Calculated properties

formula, space group, theory, density of states effective mass for electrons [m0], electron effective density of states (Nc) at 300 K [per cm³], energy offset of the second conduction band from the first [eV], hole effective mass mp* [m0], density-of-states mass md* for holes [m0], 300 K effective density of valence-band states NV [per cm³]
Na4BaCl6, Cmcm, r2SCAN+rVV10, 2.0, 7.1e+19, 0.00, 4.1, 4.1, 2.1e+20